Simulation summary

1. aqueous equilibrium C2H6O7P2²⁻ ⇌ C2H5O7P2³⁻ + H⁺, ligand, in any protonation state: 1-hydroxyethane-1,1-diphosphonate: LC-ωPBE-D3(BJ)/SMD//B3LYP-D4 with no outer waters and a literature proton hydration energy (remark: the same calculation in ωB97M-V/SMD missed its lab check; the method's mean absolute error on like measurements is 3.8 log units) negative base-10 logarithm of the acid dissociation constant at 25 °C 11.1
2. the aqueous equilibrium [FeCl2(H2O)4]⁺ ⇌ [FeCl2(OH)(H2O)2] + H2O + H⁺: LC-ωPBE-D3(BJ)/SMD//B3LYP-D4 with no outer waters and a literature proton hydration energy (remark: the same calculation in ωB97M-V/SMD missed its lab check; the method's mean absolute error on like measurements is 4.1 log units) negative base-10 logarithm of the acid dissociation constant at 25 °C 0.1
3. the aqueous equilibrium [MoO2(OH)2(H2O)] ⇌ [MoO3(OH)]⁻ + H2O + H⁺: PBE0-D3(BJ)/SMD//B3LYP-D4 with 12 explicit outer waters (remark: the same calculation in ωB97M-V/SMD missed its lab check; the method's mean absolute error on like measurements is 2.2 log units) negative base-10 logarithm of the acid dissociation constant at 25 °C -3.6
4. dissociation of aqueous [Hf(C2H3O2)(OH)3(H2O)2] into H⁺ and [Hf(C2H3O2)(OH)4(H2O)]⁻, ligand, in any protonation state: acetate: DLPNO-CCSD(T)/CBS//B3LYP-D4 plus ωB97M-V/SMD solvation with no outer waters and a literature proton hydration energy (remark: the same calculation in ωB97M-V/SMD missed its lab check; the method's mean absolute error on like measurements is 4.4 log units) negative base-10 logarithm of the acid dissociation constant at 25 °C 8.1
5. reaction [Si(C2H4NO2)2(OH)2] + H2O ⇌ [Si(C2H4NO2)2(OH)3]⁻ + H⁺ in aqueous solution, ligand, in any protonation state: glycinate: PBE0-D3(BJ)/SMD//B3LYP-D4 with no outer waters and a literature proton hydration energy (remark: the same calculation in ωB97M-V/SMD missed its lab check; the method's mean absolute error on like measurements is 4.1 log units) negative base-10 logarithm of the acid dissociation constant at 25 °C 15.3
6. dissociation of aqueous [MnCl(H2O)5]²⁺ into [MnCl(OH)(H2O)4]⁺ and H⁺: ωB97M-V/SMD//B3LYP-D4 with 12 explicit outer waters (remark: this method missed its lab check; the method's mean absolute error on like measurements is 1.6 log units) negative base-10 logarithm of the acid dissociation constant at 25 °C 0.5, standard molar Gibbs energy of reaction at 25 °C 2.9 kJ mol⁻¹
7. ionization of the monoanion [Ir(OH)5(H2O)]⁻ to the dianion [Ir(OH)6]²⁻ and H⁺ in aqueous media: ωB97M-V/SMD//B3LYP-D4 with 12 explicit outer waters (remark: this method missed its lab check; the method's mean absolute error on like measurements is 1.6 log units) negative base-10 logarithm of the acid dissociation constant at 25 °C 8.2, standard molar Gibbs energy of reaction at 25 °C 46.7 kJ mol⁻¹
8. ionization of the monoanion [Ir(OH)4(H2O)2]⁻ to the dianion [Ir(OH)5(H2O)]²⁻ and H⁺ in aqueous media: DLPNO-CCSD(T)/CBS//B3LYP-D4 plus ωB97M-V/SMD solvation with no outer waters and a literature proton hydration energy (remark: the same calculation in ωB97M-V/SMD missed its lab check; the method's mean absolute error on like measurements is 4.4 log units) negative base-10 logarithm of the acid dissociation constant at 25 °C 15.6